DFT results

formula & space group & system & theory & result \\
\hline
orthorhombic RuNbO₄ & Cmmm & +2.4% biaxial strain parallel to (001), zero out-of-plane strain & PBE & density of electronic states g(E) within roughly 0.2 eV on either side of the Fermi level 0.524 states/eV per atom; spin polarisation of the electronic states near the Fermi level -45.64 %; maximum site-projected spin moment 0.885 Bohr magnetons; strain energy per atom 17.69 meV per atom; direction-averaged in-plane stress σ_ip (positive for tension) 10.19 GPa \\
tetragonal Cd₄MgS₃Te₂ & I4mm & - & LDA & density of electronic states g(E) within roughly 0.2 eV on either side of the Fermi level 0.135 states/eV per atom \\